Calculated properties

## K2Ag (P6/mmm)
RPA@r²SCAN results
formation energy: 0.22 eV per atom

## Al6Cu5Ru (Cmmm)
WC results
formation energy: -0.29 eV per atom

## CGa2Ti6 (P4/mmm)
rev-vdW-DF2 results
remark: doubtful: it includes the strain energy of another functional's geometry
formation energy: -0.51 eV per atom

## MoCo5 (Cmmm)
PBEsol results
formation energy: 0.02 eV per atom